Calculated properties

* Rh3Se8 (R-3), (11-20) surface: r2SCAN+rVV10 γ_surf 0.98 J/m²